At the DFT (LDA) level, orthorhombic InAl4As4Sb (No. 44) shows a hole mass (harmonic mean over directions) of 0.186 m_e.

According to MACE-MPA-0 (machine-learned potential), La2MnAlO6 (P4/mmm) has a lowest optical phonon at the zone centre (negative if imaginary) of 49.19 cm⁻¹.